ScCoCuSn intermetallic (space group F-43m), neutral antisite cobalt on the copper sublattice, supercell of 32 atoms | r2SCAN+rVV10 (remark: doubtful: the cells may differ in a second way, such as a distortion that only some of them made, so their differences needn't come from the stated change) | DOS within ~0.4 eV of E$_F$: 0.474 states/eV per atom
Mn$_2$AlSi (manganese aluminum silicide) (space group P4/mmm), silicon-site gallium, on 1 of 8 sublattice sites | r2SCAN | DOS within ~0.4 eV of E$_F$: 0.741 states/eV per atom | spin polarization around the Fermi energy: -74.63 % | total magnetization of the cell: 22.97 μB | largest on-site spin moment: 1.654 μB
Y$_4$Bi$_3$ intermetallic (space group I-43d) | LDA | DOS within ~0.4 eV of E$_F$: 0.947 states/eV per atom
Ca8PdAu5 (space group I-4), neutral Ca interstitial, 28-atom cell | r2SCAN | DOS within ~0.4 eV of E$_F$: 0.541 states/eV per atom
Zr$_2$AuAl$_2$ intermetallic (space group P4/mbm) | AM05 | DOS within ~0.4 eV of E$_F$: 0.445 states/eV per atom
Rb2NaHgF6 (space group I4/m), Cs substituting for Rb, 1 in 6 | PBEsol | DOS within ~0.4 eV of E$_F$: 0.506 states/eV per atom
CaPd$_3$Bi intermetallic (space group Imma), neutral antisite palladium on the bismuth sublattice, supercell of 30 atoms | PBEsol | DOS within ~0.4 eV of E$_F$: 0.539 states/eV per atom
Sc5Se4S (space group Immm), neutral Sc vacancy (site 3 of 3), 30-atom cell | r2SCAN | DOS within ~0.4 eV of E$_F$: 0.557 states/eV per atom
Ti$_2$WC$_2$ (titanium tungsten carbide) (space group R3m) | HSE06 | DOS within ~0.4 eV of E$_F$: 0.184 states/eV per atom
Sr$_2$Pd$_3$AuGa$_4$ intermetallic (space group P-4m2), neutral gold interstitial, supercell of 30 atoms | r2SCAN+rVV10 | DOS within ~0.4 eV of E$_F$: 0.442 states/eV per atom
Sc6Se5S (space group C2/m), neutral Sc-on-Se antisite (site 2 of 3), 36-atom cell | PBEsol | DOS within ~0.4 eV of E$_F$: 0.567 states/eV per atom
Ti$_4$Cr$_2$C$_3$N$_3$ (space group P3m1), neutral antisite chromium on the titanium sublattice (site 4 of 4), supercell of 48 atoms | PBEsol (remark: doubtful) | DOS within ~0.4 eV of E$_F$: 0.445 states/eV per atom | spin polarization around the Fermi energy: 19.85 % | total magnetization of the cell: 15.45 μB | largest on-site spin moment: 2.048 μB
Ti$_3$Ru$_2$Fe intermetallic (space group P4/mmm), ruthenium-site manganese, Mn doping level: 25% | LDA (remark: doubtful: the average over energy may be far from the value at the Fermi level itself, and can even change the other way) | DOS within ~0.4 eV of E$_F$: 0.518 states/eV per atom
Ir4Co8NiPt (space group C2) | PBEsol (remark: doubtful: it relaxed to a cell whose proportions differ from the given one's by over 8%) | DOS within ~0.4 eV of E$_F$: 1.379 states/eV per atom | spin polarization around the Fermi energy: -15.13 % | largest on-site spin moment: 1.615 μB | alloy formation enthalpy from the Imm2 parent compounds Ir$_2$Co$_4$Pt and Ir$_2$Co$_4$Ni: -2.019 meV/atom
oP10-iron tetraboride, iron-site nickel, on 1 of 8 sublattice sites | r2SCAN | DOS within ~0.4 eV of E$_F$: 0.314 states/eV per atom
NpRh$_2$Ge$_2$ (neptunium rhodium germanide) (space group I4/mmm) | PBEsol | DOS within ~0.4 eV of E$_F$: 1.659 states/eV per atom | spin polarization around the Fermi energy: 69.88 % | largest on-site spin moment: 3.631 μB
NbMoB2 (space group Amm2) | BEEF-vdW | DOS within ~0.4 eV of E$_F$: 0.386 states/eV per atom
Zr$_6$Sn$_2$O (zirconium tin oxide) (space group P4/mnc), zirconium-site hafnium (13-fold site), on 1 of 24 sublattice sites | HISS | DOS within ~0.4 eV of E$_F$: 0.455 states/eV per atom
TaMn$_2$Al intermetallic (space group Fm-3m) | LDA | DOS within ~0.4 eV of E$_F$: 0.865 states/eV per atom | spin polarization around the Fermi energy: -55.64 % | largest on-site spin moment: 1.037 μB | MAE (positive for easy axis): 0.000 meV/atom | magnetocrystalline anisotropy energy per unit volume (positive values favor an easy axis): 0.000 MJ/m³ | orbital magnetic moment of the most magnetic element: 0.030 μB
VMoIr$_6$ intermetallic (space group P-6m2), iridium-site copper (site 2 of 2), Cu doping level: 8.33% | LDA | DOS within ~0.4 eV of E$_F$: 0.627 states/eV per atom
TaMo$_3$Se$_4$Te$_4$ (space group Cm), neutral vacancy on the molybdenum sublattice (site 1 of 3), supercell of 24 atoms | r2SCAN | DOS within ~0.4 eV of E$_F$: 0.455 states/eV per atom
NiAlS$_2$ (nickel aluminum sulfide) (space group I-42d) | PBEsol | DOS within ~0.4 eV of E$_F$: 0.600 states/eV per atom | spin polarization around the Fermi energy: -49.42 % | largest on-site spin moment: 0.756 μB
Ca$_2$Pt$_3$CuAl$_4$ intermetallic (space group P-4m2), neutral vacancy on the calcium sublattice, supercell of 30 atoms | PBEsol (remark: doubtful: it relaxed to a cell whose proportions differ from the given one's by over 8%) | DOS within ~0.4 eV of E$_F$: 0.485 states/eV per atom
Cu$_5$Al$_{11}$ intermetallic (space group P4mm), copper-site platinum (site 2 of 5), Pt doping level: 20% | HSE06 | DOS within ~0.4 eV of E$_F$: 0.300 states/eV per atom
CuCr5Se8 (space group I-4m2), Zn substituting for Cr (4-fold site), 1 in 10 | HISS | DOS within ~0.4 eV of E$_F$: 0.184 states/eV per atom | spin polarization around the Fermi energy: 61.54 % | total magnetization of the cell: 26.03 μB | largest on-site spin moment: 3.522 μB
Chevrel-phase NpMo6Se8 (space group R-3) | N12 | DOS within ~0.4 eV of E$_F$: 1.030 states/eV per atom | spin polarization around the Fermi energy: 8.43 % | largest on-site spin moment: 0.508 μB
Sr$_2$Ir$_2$InSi (strontium iridium indium silicide) (space group P4mm), strontium-site barium (9-fold site), on 1 of 8 sublattice sites | r2SCAN+SOC | DOS within ~0.4 eV of E$_F$: 0.443 states/eV per atom
Au$_7$AgGa$_2$Sb$_2$ (gold silver gallium antimonide) (space group I4/mmm), neutral vacancy on the gold sublattice (6-fold site), supercell of 24 atoms | PBEsol | DOS within ~0.4 eV of E$_F$: 0.407 states/eV per atom
Nb$_5$W$_4$Al intermetallic (space group P4/mmm) | optB86b-vdW | DOS within ~0.4 eV of E$_F$: 0.646 states/eV per atom
Ni$_2$ZnAl$_2$ intermetallic (space group P4/mbm) | BLYP | DOS within ~0.4 eV of E$_F$: 0.246 states/eV per atom
Cu2SbTe3 (space group Cc) | PBEsol | DOS within ~0.4 eV of E$_F$: 0.463 states/eV per atom | Voigt–Reuss–Hill shear modulus: 9.67 GPa | Young's modulus (Voigt–Reuss–Hill average): 26.81 GPa | VRH Poisson's ratio: 0.386 | polycrystalline longitudinal sound velocity: 2.854 km s⁻¹ | transverse wave speed c$_T$ in a polycrystalline solid: 1.231 km s⁻¹
Ba2ZnGa3Al4 (space group P-4m2), neutral Al vacancy (site 2 of 3), 30-atom cell | optPBE-vdW | DOS within ~0.4 eV of E$_F$: 0.331 states/eV per atom